First-principles data

formula & symmetry & theory & result & measured \\
\hline
hexagonal Bi₂Tl & P6/mmm & r2SCAN, from the optical spectrum & free-carrier plasma energy 7.69 eV & - \\
LiHoCu2Cl6 & Pmn21 & DFT-r2SCAN & average volume per atom 23.5 A^3/atom & - \\
orthorhombic HgAu₂P₂ & Cmcm & r2SCAN+rVV10 & average volume per atom 20.6 A^3/atom & - \\
monoclinic Zr₂COI₂ & P2/c & r2SCAN+D4 & average volume per atom 25.1 A^3/atom & - \\
ZrNiAl-type SnPdLa & - & DFT-PBE & theoretical density 8.28 g/cm^3; E_compound − E_competing phases -75 meV per atom; E_coh per atom 4.64 eV atom⁻¹; density of states at the Fermi level 0.28 per eV per atom & - \\
HgO & I4/mmm & rev-vdW-DF2 & ΔHf -0.24 eV atom⁻¹ & HgO (Pnma): formation enthalpy = -21.62 kcal/mol (yellow form) \\
Y2Br3 & C2/m & r2SCAN+rVV10 & static k value 9.9 & - \\
Sr3(SeO3)2Cl2 & C2 & DFT-r2SCAN & theoretical density 4.00 g/cm^3; E_compound − E_competing phases -27 meV per atom; E_coh per atom 4.58 eV atom⁻¹ & - \\